Computed values

We ran DD-PBE0 on HSE06 geometries on a nearest-neighbor N$_{i}$–Si$_{Hf}$ pair in m-HfO$_{2}$ (charge +2, spin 1/2, about C1 symmetry, nucleus: Hf with 7 O at 1.99 to 2.26 Å, 3.2 Å from the atom with the most spin) and found that its net spin within the atom's Voronoi cell is 0.003 electrons.
We ran PBEsol (partly with r2SCAN force constants) + T-matrix and Boltzmann transport on a Rh$_{In}$ center in zinc indium gallium oxide ZnInGaO$_{4}$ (R3m, #160) (ordered structural model, uncharged defect, orientation-averaged) (remark: the same calculation in r2SCAN missed its lab check; the real, disordered material conducts heat much less well) and found that its lattice heat conductivity for 1 × 10¹⁷ defects per cubic centimetre at 300 K is 22.7 W m⁻¹ K⁻¹, its phonon thermal conductivity at 300 K and a defect density of 1 × 10¹⁸ cm⁻³ is 22.7 W m⁻¹ K⁻¹, its lattice thermal conductivity κ$_{l}$ (300 K, 1e19 defects/cm³) is 22.6 W m⁻¹ K⁻¹, its k$_{ph}$ (300 K, defect conc. 1e20 cm⁻³) is 21.5 W m⁻¹ K⁻¹ and its lattice part of the thermal conductivity at 300 K with 1 × 10²¹ defects per cm³ is 16.8 W m⁻¹ K⁻¹.
We ran GGA-PBEsol on wurtzite ZnO with Cd on 8.33% of the cation sites ((0001) film at -3% biaxial strain, one quasi-random Zn44Cd4O48 cell, single domain) (remark: not checked against measurements; the gap is narrow, which makes responses unsure) and found that its C$_{11}$ is 196 GPa, its C$_{12}$ is 129 GPa, its C$_{13}$ is 123 GPa, its C$_{33}$ is 265 GPa and its C$_{44}$ is 28 GPa.
When an ordered monolayer of the carboxylic acid C5H10O2 (R-COOH → RCOO* + H*, R = butyl, H* on a surface anion) on bare rutile GeO2(110) (3.74 molecules per nm², 2 per cell) is calculated with BEEF-vdW on rev-vdW-DF2 geometries (remark: this kind of calculation missed its lab check; sensitive to the slab's thickness; such changes were mostly too negative), the vacuum level shift ΔE$_{vac}$ on coating, excluding band bending is -2.35 eV.
We ran LAK on r2SCAN geometries on an O atom (bonded to 3 In and 1 Ga; 2.90 Å from the defect) at an O vacancy holding two H (charge 0; as two H on metals; the missing O was bonded to 2 Ga and 1 Zn; nearest metals Ga at 1.6 Å, Ga at 2.1 Å, Zn at 2.1 Å, Ga at 3.2 Å and In at 3.5 Å) in a-In–Ga–Zn–O with cation ratio In:Ga:Zn = 10:1:1 (remark: such values missed their lab check; a learned potential made the glass; includes a lasting rearrangement of the glass) and found that its ¹⁷O quadrupolar coupling constant C_Q is -1.91 MHz.
When gaseous MgCp2(NH3)⁺ (doublet, cation of: amminebis(cyclopentadienyl)magnesium) is calculated with ωB97X-D3(BJ), the highest Hirshfeld spin population on one cyclopentadienyl ligand is 0.86 and the net Hirshfeld spin of the NH3 fragment is 0.01.
We ran r2SCAN with a full core hole on an O atom (neighbours Ga at 2.02 Å (which has 5 O), In at 2.19 Å (5 O), In at 2.30 Å (6 O), In at 2.37 Å (6 O)) in non-crystalline In-Ga oxide of metal composition In:Ga = 3:1 (melt-quench model no. 6, without defects, 1 eV smearing, energy calibration from the experimental ZnO peak position) (remark: such values missed their lab check; a learned potential made the glass) and found that its onset energy of the oxygen K-edge NEXAFS spectrum at the 0.25 Mb level is 531.51 eV, its spectral centroid E$_{c}$ of the oxygen K-edge absorption in the range 528 to 548 eV is 538.34 eV, its position of the 1st of 4 absorption peaks at the O K edge is 533.1 eV, its O K-edge photoabsorption peak location (no. 2 of 4) is 536.9 eV, its hν at O K-edge XAS peak 3 of 4 is 541.7 eV and its energy position of peak 4 of 4 in the O K-edge X-ray absorption near-edge structure is 545.5 eV.
When the first transition state in the aqueous cleavage of the Si-O bond of Si(OH)3-OAs(OH)2 (a cluster model of arsenic-doped oxide) by F⁻ with NH4⁺ (3 further explicit waters, etchant at 1 mol/L, its parts already together, associative path; at this point: Si-F forms) is calculated with ωB97M-V/SMD//B3LYP-D4, the WBI(Si–O_leaving) is 0.73, the IAO net charge q(Si) of the central atom is 1.88 e, the partial charge on the leaving oxygen from intrinsic atomic orbital analysis is -0.96 e and the bond order (Wiberg) of the nascent Si–F bond is 0.25.
When H at an interstitial site in amorphous In-Ga-Mg oxide (In:Ga:Mg = 1:1:1 at. ratio) (avg. over sites) is calculated with HSE (remark: a learned potential made the glass; probably too shallow; leaves out levels buried in the valence band, so may be too shallow), the filled Kohn-Sham level of H relative to the conduction band minimum, charge -1 is -2.42 eV.
When the reaction SiH4 → SiH3* + H* (dissociative adsorption) on Ta(110) surface, no adsorbates or surface termination groups (A = 1.23 nm² per surface cell) is calculated with r2SCAN+rVV10 (remark: not checked against measurements), the reaction energy at the most stable site found, from separated reactants to product is -3.33 eV.
When a nearest-neighbor P$_{N}$–Ca$_{Ga}$ pair in wurtzite GaN (P6$_{3}$mc, #186) (most stable configuration of each charge state) is calculated with HSE (remark: not checked against measurements), the relaxation volume for q = +1, E$_{F}$ at the VBM is 24.2 Å³, the Ω$_{rel}$ for q = +1 with E$_{F}$ at the conduction-band minimum is 30.3 Å³, the dE_f/dε_∥ ((001) biaxial strain, tension positive, charge state +1, E$_{F}$ = E$_{VBM}$) is -437 meV/%, the minimum ∂E$_{form}$/∂ε over orientations, uniaxial tension along [100] with lateral relaxation, charge state +1, Fermi level at E$_{v}$ is -241 meV/% and the max. dE_f/dε over orientations (uniaxial stress ∥ [100], tensile ε > 0, q = +1, E$_{F}$ = E$_{VBM}$) is -29 meV/%.
We ran PBE0-D3(BJ)/SMD//B3LYP-D4 on the aqueous cleavage of the Ge-H bond of GeH2(GeH3)-H (a cluster model of germanium) by OH⁻ with N(CH3)4⁺ (3 further explicit waters, etchant at 1 mol/L, its parts already together, direct path with no adduct) (remark: this method missed its lab check; rough, as its top isn't a saddle; ωB97M-V's barriers for Ge and SiGe are far above those from measured etch rates) and found that its Gibbs energy of activation at 25 °C taken as the largest increase from the reactants or any preceding minimum is 113.5 kJ mol⁻¹ and its log10 of the Eyring rate constant per bond (s⁻¹) at 25 °C and 1 M preassociated etchant is -7.1.
We ran LC-ωPBE-D3(BJ)/SMD//B3LYP-D4 on the aqueous cleavage of the Si-O bond of Si(OH)2F-OSiH3 (a cluster model of SiO2) by HF2⁻ (no further explicit waters, etchant at 1 mol/L, associative path) (remark: this method missed its lab check; with so few waters the barrier may be far off) and found that its Gibbs energy of activation at 25 °C taken as the largest increase from the reactants or any preceding minimum is 38.7 kJ mol⁻¹ and its lg(k/s⁻¹) per bond from Eyring theory at 25 °C and c(etchant) = 1 mol/L is 6.0.
We ran DD-r2SCAN on Pb on Al's site in α-Al2O3 (R-3c) (net spin 0 μB at charge +1 and 1 μB at charge 0) (remark: such values missed their lab check) and found that its 0 K emission peak width (FWHM) for capture of a CBM electron by the +1 charge state is 0.72 eV and its free-to-bound emission linewidth at 0 K (hole capture in charge state 0) is 0.66 eV.
We ran RPBE//rev-vdW-DF2 on the reaction CCC* → C2* + C* on Al-terminated D023-ZrAl3(110) (remark: not checked against measurements) and found that its reaction energy for separately adsorbed reactants and products is 1.50 eV.
We ran r²SCAN on a nearest-neighbor Y$_{Zr}$–Ga$_{Hf}$ pair in ordered Hf$_{0.5}$Zr$_{0.5}$O$_{2}$ (Pc, #7) (ordered alloy, ground-state structure in each charge state) (remark: the pair may not be bound; not checked against measurements) and found that its lowest eigenvalue of the elastic dipole tensor in charge state -2, with the Fermi level at the VBM (positive for lattice expansion) is 4.5 eV, its intermediate principal value of the elastic dipole tensor (positive = expansive) for charge state -2, Fermi level at the VBM is 7.4 eV and its largest eigenvalue of the defect force-dipole tensor at charge -2, with the Fermi level at the valence band edge (positive when the defect expands the lattice) is 15.8 eV.